Task: estimate the PET-OMat-S (machine-learned potential) result for CaMg5ZnCu (Imm2) (remark: doubtful: the cell and its end members may not have kept one structure).
Answer: energy of mixing from CaMg5Cu2 and CaMg5Zn2 in the Immm structure -0.028 meV/atom